Calculated properties

r²SCAN+rVV10 run on C19H14O2 in P-1 finished: electron density of states mass = 2.2 m_e, effective density of conduction states at 300 K = 8.1e+19 per cm³, distance to the next conduction band = 0.18 eV, hole mass = 11 m_e, hole density of states mass = 9.5 m_e, effective density of valence states at 300 K = 7.3e+20 per cm³
DFT (r2SCAN) run on LiAlSiO4·H2O in Pna21 finished: electron density of states mass = 0.52 m_e, effective density of conduction states at 300 K = 9.3e+18 per cm³, distance to the next conduction band = 1.29 eV, hole mass = 7.6 m_e, hole density of states mass = 11 m_e, effective density of valence states at 300 K = 8.8e+20 per cm³
DFT (r2SCAN) run on Mg2ScNbO6 in R3 finished: electron density of states mass = 14 m_e, effective density of conduction states at 300 K = 1.3e+21 per cm³, distance to the next conduction band = 0.01 eV, hole mass = 2.7 m_e, hole density of states mass = 4.2 m_e, effective density of valence states at 300 K = 2.2e+20 per cm³
r²SCAN+rVV10 run on C18H22N4O8 in P-1 finished: electron density of states mass = 6.0 m_e, effective density of conduction states at 300 K = 3.7e+20 per cm³, distance to the next conduction band = 0.84 eV, hole mass = 7.4 m_e, hole density of states mass = 9.6 m_e, effective density of valence states at 300 K = 7.5e+20 per cm³